Computed values

1,2,4-triazole adsorbed on amorphous SiO2 with 4.1 F per nm², adsorbed as the whole molecule, 0.69 per square nanometre by r2SCAN+rVV10 (remark: not checked against measurements; one small patch, and a learned potential made the glass; the surface is metastable, as it has a lower form) => Ead (negative values indicate attraction to the surface) -0.64 eV